crystal, space group, case, method, remark, result, experimental value
magnesium zinc oxide (Mg3Zn5O8), "Pm, No. 6", under uniaxial strain of +2% in the [001] direction, PBE, -, hole mass (harmonic mean over directions) 0.786 m_e, -
MoWO6, P4/mmm, -, PBEsol, doubtful: the gap is so narrow that the bands may be inverted, hole mass (harmonic mean over directions) 1.869 m_e, -
lanthanum lutetium oxide (La5LuO9), "Cm, No. 8", -, PBEsol, doubtful, hole mass (harmonic mean over directions) 2.863 m_e, -
barium scandium tantalum oxide (Ba2ScTaO6), "Pmm2, No. 25", under uniaxial strain of +1.5% in the [100] direction, r²SCAN, doubtful, hole mass (harmonic mean over directions) 1.740 m_e, -
6H-ZnSe, P63mc, -, RPBE, -, hole mass (harmonic mean over directions) 0.274 m_e, ZnSe (F-43m): hole mass 0.6 m_e (density-of-states)
zirconium tungsten oxide (ZrWO5), "Pm, No. 6", -, GLLB-SC, -, hole mass (harmonic mean over directions) 2.210 m_e, -
KLiH2S2, P-4m2, at 16 GPa, BLYP, -, hole mass (harmonic mean over directions) 0.920 m_e, -
rubidium copper titanium nitride (RbCuTiN2), "P-4m2, No. 115", "ε = +3% along [100], all other strain components zero", r²SCAN, -, "hole mass (harmonic mean over directions) 1.254 m_e; energy relative to the unstrained cell 7.965 meV/atom; uniaxial stress, positive in tension 5.205 GPa", -
lead hafnium nitride (PbHfN2), "P4/nmm, No. 129", -, r²SCAN, -, hole mass (harmonic mean over directions) 0.281 m_e, -
LiBaB3S6, "Cc, No. 9", "(001) biaxial strain, ε∥ = +3%, ε⊥ = 0", PBE, doubtful, hole mass (harmonic mean over directions) 1.735 m_e, -
ScAlO3, R3c, -, WC, -, hole mass (harmonic mean over directions) 1.091 m_e, -
WMo3Te8, Pmm2, -, PBE, doubtful, hole mass (harmonic mean over directions) 1.515 m_e, -
Al2BAs3, "P3m1, No. 156", -, r²SCAN, -, hole mass (harmonic mean over directions) 0.244 m_e, -
As2GaAlN4, "P3m1, No. 156", -, r²SCAN, doubtful: the gap is so narrow that the bands may be inverted, hole mass (harmonic mean over directions) 1.208 m_e, -
scandium indium nitride (ScInN2), "P3m1, No. 156", -, r²SCAN, doubtful, hole mass (harmonic mean over directions) 0.578 m_e, -
gallium aluminum phosphide (Ga3AlP4), "P3m1, No. 156", under uniaxial strain of -2% in the [0001] direction, PBEsol, -, "hole mass (harmonic mean over directions) 0.273 m_e; energy relative to the unstrained cell 4.545 meV/atom; uniaxial stress, positive in tension -3.504 GPa", -
Al5NP4, Imm2, -, PBE, -, hole mass (harmonic mean over directions) 0.440 m_e; shear modulus (Hill average) 52.58 GPa; Young's modulus (Hill average) 132.5 GPa, -
hafnium platinum sulfide (HfPtS4), "P2/m, No. 10", biaxially strained by -1.2% in the (100) plane, r2SCAN+rVV10, -, "hole mass (harmonic mean over directions) 0.647 m_e; energy relative to the unstrained cell 3.175 meV/atom; mean in-plane stress, positive in tension -1.989 GPa", -
scandium gallium nitride (Sc5GaN6), "C2/m, No. 12", -, PBE, doubtful: the gap is so narrow that the bands may be inverted, hole mass (harmonic mean over directions) 0.356 m_e, -
Ba2TiSnO6, P4/mmm, +0.5% biaxial strain in the (001) plane, PBE, doubtful, hole mass (harmonic mean over directions) 1.160 m_e, -
magnesium cadmium zinc selenide (Mg2CdZnSe4), "R-3m, No. 166", -, RPBE, doubtful, hole mass (harmonic mean over directions) 0.677 m_e, -
In5Al3N8, P3m1, -, PBE, -, hole mass (harmonic mean over directions) 0.268 m_e, -
yttrium indium gallium oxide (Y2InGaO6), "P-6m2, No. 187", under uniaxial strain of +2% in the [11-20] direction, PBEsol, -, "hole mass (harmonic mean over directions) 1.136 m_e; energy relative to the unstrained cell 2.422 meV/atom; uniaxial stress, positive in tension 2.930 GPa", -
InPO4, Pnma, -, rSCAN, doubtful, hole mass (harmonic mean over directions) 2.111 m_e, -